With r²SCAN, we obtain for interstitial Ni in tetragonal InAlP2 (P-4m2, No. 115) a shortest Ni–P bond length, q = +2 of 2.31 angstrom.